With HSE06 on r2SCAN geometries, we obtain for a Ga atom (bonded to 5 O; 3.50 Å from the defect) at an O vacancy holding one H (charge +1; as H on metal; the missing O was bonded to 1 Ga and 3 Zn; nearest metals Ga at 1.8 Å, Zn at 1.9 Å, Zn at 2.9 Å, Zn at 3.1 Å and Ga at 3.3 Å) in a-InGaZnO₄ (cooling rate 3 K/ps) (remark: such values missed their lab check; a learned potential made the glass; includes a lasting rearrangement of the glass) a C_Q(⁷¹Ga) of -7.8 MHz.